{"compound": "In₃GaTe₄", "system": "two-dimensional structure", "method": "DFT (LDA)", "electron effective mass [mₑ]": 0.15}
{"compound": "ScAlO₃", "space_group": "R-3c", "method": "DFT (r2SCAN)", "electron effective mass [mₑ]": 2.26}
{"compound": "C7H11NO5", "space_group": "P-1", "system": "-1% uniaxial strain along [010]", "method": "DFT (r2SCAN)", "remark": "doubtful", "electron effective mass [mₑ]": 7.17}
{"compound": "Na₂SnI₄", "space_group": "Cmmm", "method": "hybrid DFT (HSE06)", "electron effective mass [mₑ]": 0.43}
{"compound": "In₄SnSe₄", "space_group": "Pa-3", "method": "HSEsol", "electron effective mass [mₑ]": 0.13}
{"compound": "TiSn3O8", "space_group": "Immm", "system": "+1% biaxial strain in the (001) plane", "method": "DFT (r2SCAN)", "remark": "doubtful", "electron effective mass [mₑ]": 1.18}
{"compound": "In2O3", "space_group": "Cmc21", "system": "-1.5% biaxial strain in the (001) plane", "method": "r2SCAN+rVV10", "electron effective mass [mₑ]": 0.29, "measured": "unstrained In2O3 (cubic, Ia-3): electron mass 0.3 m_e"}
{"compound": "AgAlS2", "space_group": "Pna21", "system": "+1.5% uniaxial strain along [001]", "method": "DFT (PBEsol)", "electron effective mass [mₑ]": 0.21}
{"compound": "Al₂CuAgO₄", "space_group": "P-6m2", "method": "mBJ", "electron effective mass [mₑ]": 0.92}
{"compound": "BiGaCl₆", "space_group": "R-3", "method": "DFT (PBEsol)", "electron effective mass [mₑ]": 0.96}
{"compound": "SrPbLa₂CoTe₂O₁₂", "space_group": "R3", "system": "keeping the BaSrLa₂CoTe₂O₁₂ lattice", "method": "r2SCAN+rVV10", "electron effective mass [mₑ]": 3.91}
{"compound": "Ba₂Al₂O₅", "space_group": "P4/mmm", "method": "DFT (r2SCAN)", "electron effective mass [mₑ]": 0.68}
{"compound": "SrSnTi₂O₆", "space_group": "R3", "system": "keeping the SrSnHf₂O₆ lattice", "method": "DFT (LDA)", "remark": "doubtful", "electron effective mass [mₑ]": 3.56}
{"compound": "B₂SbAs", "space_group": "Cm", "system": "+1% uniaxial strain parallel to [100]", "method": "HSE12s", "electron effective mass [mₑ]": 0.29}
{"compound": "KGaBr₆", "space_group": "P1", "system": "keeping the RbGaBr₆ lattice", "method": "EV93", "remark": "doubtful: the k-points may have missed a band edge, or a crossing of bands", "electron effective mass [mₑ]": 2.20}
{"compound": "Ga6TeSe2S3", "space_group": "P3m1", "method": "r2SCAN+D3(BJ)", "electron effective mass [mₑ]": 0.21}
{"compound": "Bi₃SbS₂Te₄", "space_group": "R3m", "method": "rev-vdW-DF2", "electron effective mass [mₑ]": 0.13}
{"compound": "BaAl₂TiO₆", "space_group": "P4/mmm", "system": "keeping the BaAl₂HfO₆ lattice", "method": "TASK", "electron effective mass [mₑ]": 1.27}
{"compound": "C7H16F3NO3S", "space_group": "P-1", "system": "at 2 GPa", "method": "r2SCAN+rVV10", "electron effective mass [mₑ]": 1.10}
{"compound": "SrCaLa4O8", "space_group": "Amm2", "method": "MS-PBEl", "electron effective mass [mₑ]": 0.93}
{"compound": "C8H8OSe2", "space_group": "P-1", "method": "r2SCAN+rVV10", "remark": "doubtful", "electron effective mass [mₑ]": 4.79}
{"compound": "InGaS₃", "space_group": "R3m", "method": "r2SCAN+D3(BJ)", "electron effective mass [mₑ]": 0.27}
{"compound": "CdZnTe2", "space_group": "Pna21", "system": "-3.6% uniaxial strain along [001]", "method": "mBJ", "electron effective mass [mₑ]": 0.26}
{"compound": "Mg3WO6", "space_group": "R3", "method": "TASK", "electron effective mass [mₑ]": 2.72}
{"compound": "Pb2Zn2S3Te", "space_group": "Amm2", "method": "DFT (PBEsol)", "remark": "doubtful: the gap is so narrow that the bands may be inverted", "electron effective mass [mₑ]": 0.38}
{"compound": "Zn₄GaAlO₇", "space_group": "P6₃/mmc", "method": "mBJ", "electron effective mass [mₑ]": 0.42}
{"compound": "Rb₂TiWN₄", "space_group": "I-4", "system": "biaxially strained by +1% in the (001) plane", "method": "hybrid DFT (HSE06)", "electron effective mass [mₑ]": 0.54}
{"compound": "Li₃NbO₄", "space_group": "I-42m", "system": "keeping the Li₃VO₄ lattice", "method": "hybrid DFT (HSE06)", "electron effective mass [mₑ]": 2.38}
{"compound": "HfTiMo₂O₁₀", "space_group": "P-1", "system": "+0.8% uniaxial strain parallel to [001]", "method": "hybrid DFT (HSE06)", "electron effective mass [mₑ]": 0.98}
{"compound": "Nb₂O₅", "space_group": "P-1", "system": "4 GPa", "method": "DFT (LDA)", "electron effective mass [mₑ]": 1.02, "measured": "Nb2O5 (α): electron mass 4 m_e (oxygen-deficient, n-type, Seebeck effect)"}
{"compound": "PF₄", "space_group": "P1", "method": "r2SCAN+D3(BJ)", "electron effective mass [mₑ]": 1.17}
{"compound": "KLiCrO₄", "space_group": "I-4", "system": "under biaxial strain of +2% in the (001) plane, other dimensions fixed", "method": "DFT (PBEsol)", "remark": "doubtful", "electron effective mass [mₑ]": 4.54}